Calculated properties

| Formula | Space group | Method | Compression modulus [GPa] |
|---|---|---|---|
| AlVO4 | Cmcm | PET-OMAD-S (machine-learned potential) | 110 |